| Compound | Symmetry | System | Functional | Computed direct band gap [eV] |
|---|---|---|---|---|
| Zn3SSe2 | I-4m2 | (100) surface, 3.9 Å film | HISS+SOC | 3.866 |